Simulation summary

When Sr2HfO4 (space group P42/ncm) is calculated with r2SCAN, the hole Frohlich coupling is 7.66.
We ran r2SCAN+rVV10 and r2SCAN on the barium lanthanum indium selenide Ba2LaInSe5 (space group Cmc2_1) and found that its hole Frohlich coupling is 2.24, its hole polaron binding is 48 meV and its hole polaron mass is 1.5 m_e.